Be2YNbSi2 in P-3m1, -2% biaxial strain in the (0001) plane by DFT (PBEsol) => average DOS within approximately ±0.2 eV of the Fermi level 0.201 states/eV per atom, energy difference ΔE with respect to the unstrained lattice 11.88 meV atom⁻¹, mean in-plane stress σ∥ (positive = tensile) -6.454 GPa
YHfFe₄ in F4̄3m by WC => average DOS within approximately ±0.2 eV of the Fermi level 0.753 states/eV per atom, spin polarization ratio near the Fermi energy 17.36 %, largest local magnetic moment (spin contribution) 1.738 μ_B
CoPt₂NiAl₄ in I4mm, (001) biaxial strain, ε∥ = +2%, ε⊥ = 0 by DFT (PBEsol) => average DOS within approximately ±0.2 eV of the Fermi level 0.415 states/eV per atom, spin polarization ratio near the Fermi energy 4.03 %, largest local magnetic moment (spin contribution) 0.706 μ_B, mean in-plane stress σ∥ (positive = tensile) 6.745 GPa
L12 Pt₃Al, -1.5% axial strain in the [110] direction by revPBE => average DOS within approximately ±0.2 eV of the Fermi level 0.649 states/eV per atom, average Fermi velocity 3.906 10⁵ m/s